Computed values

optB88-vdW//rev-vdW-DF2 run on CHOH adsorbed on O-precovered Mo(110) with 6.2 O atoms per nm², supercell area of 1.12 nm² (remark: the same calculation in rev-vdW-DF2 missed its lab check on clean surfaces; an adsorbed state may be short-lived) finished: ΔE_ads relative to the clean surface (positive = weaker adsorption) = 0.23 eV
RPBE//rev-vdW-DF2 run on N2O adsorbed on Ru(0001) precovered with 1.3 hfac per nm², 1.59 nm² cell, hfac: hexafluoroacetylacetonate (remark: the same calculation in rev-vdW-DF2 missed its lab check on clean surfaces; an adsorbed state may be short-lived; the clean surface's cell may differ in width) finished: ΔE_ads relative to the clean surface (positive = weaker adsorption) = 0.10 eV